Simulation summary

ordered Sn$_{0.5}$Ge$_{0.25}$Si$_{0.25}$ [R3m], (11$\bar{2}$0) surface plane, 8.6 Å film, hydrogen-capped by r2SCAN+D3(BJ) -> ionization energy 4.66 eV
ordered HfTa$_{1.5}$Nb$_{0.5}$N$_3$ [P$\bar{6}$m2], Sb$_{Nb}$, 1 in 4 by PET-OMat-S (machine-learned potential) -> substitution energy 5.76 eV